First-principles data

r2SCAN gives GaNi8Zr3 (R3m, no. 160) a saturation magnetisation μ_0M_s of 0.042 T and a degree of spin polarisation at the Fermi energy of 5 %.

r2SCAN gives CaSrSi2 (Pmc2_1, no. 26) a volume-normalised absorption cross-section of a small spherical particle in water over 400–700 nm of 11 μm²/μm³ and a volume-normalised absorption cross-section of a small spherical particle in water over 700–1350 nm of 5.2 μm²/μm³.

r2SCAN predicts that YMg5Rh (Cmcm) (remark: metallic, and in good metals electrons carry most of the heat) has a Pugh ratio (K/G) of 1.96, a speed of longitudinal sound waves of 5.15 km/s, a transverse speed of sound of 2.84 km/s, an average sound velocity of 3.16 km/s, a ΘD of 338 K and a minimum phonon thermal conductivity of 0.77 W m-1 K-1.

r2SCAN predicts that Ag3Mg2(PO4)3 (C2/c) has an electron occupation of the 4d subshell per silver atom of 9.6, a DOS-weighted average of E − E_VBM over occupied Ag 4d states of -2.47 eV, an electron occupation of the 3p subshell per phosphorus atom of 1.0, a DOS-weighted average of E − E_VBM over occupied P 3p states of -5.80 eV, an electron occupation of the 2p subshell per oxygen atom of 5.1 and a DOS-weighted average of E − E_VBM over occupied O 2p states of -3.60 eV.